DFT results

When Al3Sc (L12, Cu3Au structure type), Σ5 (310)[001] symmetric tilt GB, Zn on Al site (energetically preferred site, 1.06 nm² of boundary area per solute atom) is calculated with r2SCAN, the d_min(Zn-Al) at the Zn solute is 2.61 Å, the d_min(Zn-Sc) at the Zn solute is 3.00 Å, the atoms-in-molecules (AIM) charge of the Zn solute atom is -1.00 e and the volume of the Voronoi polyhedron around the Zn solute is 16.6 Å^3.